First-principles data

r2SCAN predicts that HfRu2NiGe2 in P-4m2 has a density of states within about 0.2 eV of the Fermi level of 0.356 states/eV per atom. BLYP predicts that TiRhCu2 in I4/mmm (+3% uniaxial strain along [100]) has a density of states within about 0.2 eV of the Fermi level of 0.499 states/eV per atom, a mean Fermi velocity of 3.406 10⁵ m/s, an energy relative to the unstrained cell of 3.730 meV/atom and a uniaxial stress, positive in tension of 2.930 GPa. optPBE-vdW gives Tl3Ru2Ti3 in P-62m a density of states within about 0.2 eV of the Fermi level of 0.797 states/eV per atom. HSE06 gives Ag7Ge in Fm-3m (+1% isotropic strain within the (001) plane) a density of states within about 0.2 eV of the Fermi level of 0.304 states/eV per atom. M06-SX gives CrSi in P213 a density of states within about 0.2 eV of the Fermi level of 0.345 states/eV per atom. r²SCAN+D3(BJ) predicts that ZrSc2Pt3In3 in Amm2 has a density of states within about 0.2 eV of the Fermi level of 0.507 states/eV per atom. HSE06 gives Ga4N2PAs in Cm a density of states within about 0.2 eV of the Fermi level of 0.058 states/eV per atom. MVS gives Y4SrSe5 in R-3m a density of states within about 0.2 eV of the Fermi level of 0.369 states/eV per atom. r2SCAN predicts that AlGaRh2Zr2 in P-6m2 has a density of states within about 0.2 eV of the Fermi level of 0.600 states/eV per atom. r2SCAN gives Sr2AuCuP2 in P-6m2 (on the lattice of Sr2NiCuP2) a density of states within about 0.2 eV of the Fermi level of 0.253 states/eV per atom. TM predicts that Hf2Ti2IrCu in P4/mmm has a density of states within about 0.2 eV of the Fermi level of 0.467 states/eV per atom. PBEsol predicts that Cu2Pd3 in R-3m (cell parameters taken from Ni3Cu2) has a density of states within about 0.2 eV of the Fermi level of 0.725 states/eV per atom.